Calculated properties

SmB₆O₈[B(OH)₃](OH)₅ (space group P1̄, No. 2)
functional: r²SCAN+rVV10
C11: 151 GPa
C12: 34.8 GPa
C13: 16.3 GPa
C22: 97.4 GPa
C23: 16.5 GPa
C33: 56.3 GPa

Na₂CuMnF₈ (space group C2/m, No. 12)
functional: r²SCAN+U
C11: 69.5 GPa
C12: 8.2 GPa
C13: 15.5 GPa
C22: 129 GPa
C23: 47.6 GPa
C33: 114 GPa

Y₂Ir₂In (space group Immm, No. 71)
functional: r²SCAN
C11: 194 GPa
C12: 110 GPa
C13: 88.4 GPa
C22: 231 GPa
C23: 64.5 GPa
C33: 157 GPa

Sr₂NiTaO₆ (space group I4/m, No. 87)
functional: r²SCAN+U
C16: 11.6 GPa

Rb₂Bi(IO₃)₅ (space group Aem2, No. 39)
functional: r²SCAN
C44: 19.0 GPa
C55: 6.0 GPa
C66: 22.4 GPa

CaYAu₂In₄ (space group Amm2, No. 38)
functional: r²SCAN
C11: 103 GPa
C12: 72.2 GPa
C13: 41.6 GPa
C22: 131 GPa
C23: 42.2 GPa
C33: 136 GPa

CaPtAu (space group Imma)
functional: r²SCAN
C44: 64.5 GPa
C55: 60.9 GPa
C66: 35.3 GPa

Fe2Ni2Ir (space group C2/m)
functional: r²SCAN
C44: 125 GPa
C55: 67.0 GPa
C66: 127 GPa
C15: 41.1 GPa
C25: -18.0 GPa
C35: -9.7 GPa

TaFe4 (space group I4/m)
functional: r²SCAN
C16: 5.7 GPa

BiAs₃ (space group R3̄m, No. 166)
functional: r²SCAN+rVV10
C11: 87.6 GPa
C12: 35.8 GPa
C13: 35.5 GPa
C33: 34.8 GPa
C44: 25.0 GPa
C14: 15.7 GPa

La₃BiO₇ (space group Cmcm, No. 63)
functional: r²SCAN
C44: 50.4 GPa
C55: 81.6 GPa
C66: 66.1 GPa

Hf₃Ru₄Ge (space group Pmmm, No. 47)
functional: r²SCAN
C11: 389 GPa
C12: 130 GPa
C13: 128 GPa
C22: 343 GPa
C23: 170 GPa
C33: 357 GPa

Cs₃SbO₄ (space group Pnma, No. 62)
functional: r²SCAN+rVV10
C11: 44.0 GPa
C12: 23.3 GPa
C13: 25.7 GPa
C22: 48.3 GPa
C23: 22.6 GPa
C33: 46.9 GPa

Sc2Mg2Ag2AuZn (space group P-4m2)
functional: r²SCAN
C11: 146 GPa
C12: 36.2 GPa
C13: 71.9 GPa
C33: 110 GPa
C44: 55.6 GPa
C66: 19.4 GPa

La₂N₂S (space group C2/c, No. 15)
functional: r²SCAN
C44: 52.5 GPa
C55: 57.7 GPa
C66: 63.1 GPa
C15: 6.3 GPa
C25: -3.5 GPa
C35: 23.1 GPa

Zr₃GaO (space group Cmcm, No. 63)
functional: r²SCAN
C44: 66.2 GPa
C55: 105 GPa
C66: 127 GPa